Task: estimate the HISS result for the Ge$_\text{Si}$–S$_\text{C}$ complex in 4H-SiC (on the hexagonal site of C and the hexagonal site of Si, net spin 1 μB at charge +1 and 0 μB at charge 0) (remark: the pair isn't bound at some charges; such values missed their lab check).
Answer: spectral width of the emission at T = 0 K (h⁺ capture, initial q = 0) 0.53 eV